Sn at the Σ7 (321)[-111] symmetric tilt grain boundary in bcc Mo, substituting for Mo 2.0 Å from the boundary plane, one solute atom per 0.93 nm² by r2SCAN (remark: this method missed its lab check) -> segregation energy from a substitutional site in bulk Mo (negative if bound) -0.27 eV